Simulation summary

ωB97X-D3(BJ) gives the entrance-channel complex of the gas-phase AlH(CH3)2 + AlCl3 → AlH(CH3)Cl + Al(CH3)Cl2 exchange reaction (spin-zero state) an entropy change from the isolated reactants at 298 K and 1 bar of -167.1 J/(mol K), an additional inter-reactant Al–Al bond distance of 2.78 Å, a Mayer bond order for the extra Al-Al bond linking the two reactants of 0.20, an internuclear distance R(H–Al) of the additional bond between the two reactant fragments of 1.67 Å, a Mayer bond order of the additional H–Al bond between the two reactants of 0.53 and a q_Hirshfeld (first reactant fragment) of 0.06 e.

ωB97X-D3(BJ) gives the reactant complex of the gas-phase ligand exchange WF6 + Al(C2H5)3 → W(C2H5)F5 + Al(C2H5)2F (singlet) an entropy change from the isolated reactants at 298 K and 1 bar of -145.9 J/(mol K) and a q_Hirshfeld (first reactant fragment) of 0.19 e.

ωB97X-D3(BJ) gives the product complex of the gas-phase reaction Ti(N(CH3)2)4 + Si(NH2)4 → Ti(NHSi(NH2)3)(N(CH3)2)3 + HN(CH3)2 (singlet; second reactant: a molecular model of an amino group; surface modeled: silicon nitride) an entropy change from the isolated reactants at 298 K and 1 bar of -202.5 J/(mol K) and a q_Hirshfeld (first reactant fragment) of 0.10 e.

ωB97X-D3(BJ) predicts that an intermediate of the gas-phase ligand exchange AlH(CH3)2 + AlI3 → Al(CH3)2I + AlHI2 (singlet, with both the old and the new bonds) has an entropy change from the isolated reactants at 298 K and 1 bar of -171.3 J/(mol K), an additional inter-reactant Al–Al bond distance of 2.84 Å, a Mayer bond order for the extra Al-Al bond linking the two reactants of 0.20 and a q_Hirshfeld (first reactant fragment) of 0.01 e.

ωB97X-D3(BJ) gives the reactant complex of the gas-phase reaction Si(CH3)3(N(CH3)2) + Si(OH)(OSiH3)3 → Si(OH)(CH3)3 + Si(OSiH3)3(N(CH3)2) (singlet; second reactant: a molecular model of a lone silanol; surface modeled: silica) an entropy change from the isolated reactants at 298 K and 1 bar of -203.0 J/(mol K), an internuclear distance R(N–H) of the additional bond between the two reactant fragments of 1.72 Å, a Mayer bond order of the additional N–H bond between the two reactants of 0.12 and a q_Hirshfeld (first reactant fragment) of 0.17 e.

ωB97X-D3(BJ) predicts that the pre-reactive complex for the protonolysis reaction TaCl5 + CH3OH → Ta(CH3O)Cl4 + HCl in the gas phase (spin-zero state) has an entropy change from the isolated reactants at 298 K and 1 bar of -145.1 J/(mol K) and a q_Hirshfeld (first reactant fragment) of -0.23 e.

ωB97X-D3(BJ) gives a gas-phase ligand-exchange intermediate (reactants RuCl2(CO)3 + AlH3, products RuHCl(CO)3 + AlH2Cl) (S = 0, new bonds formed and old bonds not yet broken) an entropy change from the isolated reactants at 298 K and 1 bar of -156.1 J/(mol K), an internuclear distance R(Ru–Al) of the additional bond between the two reactant fragments of 2.75 Å, a Mayer bond order of the additional Ru–Al bond between the two reactants of 0.26 and a q_Hirshfeld (first reactant fragment) of 0.07 e.

ωB97X-D3(BJ) gives the reactant complex of the gas-phase protolysis SnCl4 + CH3OH → Sn(CH3O)Cl3 + HCl (singlet) an entropy change from the isolated reactants at 298 K and 1 bar of -137.3 J/(mol K) and a q_Hirshfeld (first reactant fragment) of -0.18 e.